Simulation summary

compound  symmetry  theory  remark  E_form [eV/atom]
SnHgAg2S2Te2  No. 42  SCAN  doubtful: it includes the strain energy of another functional's geometry  -0.19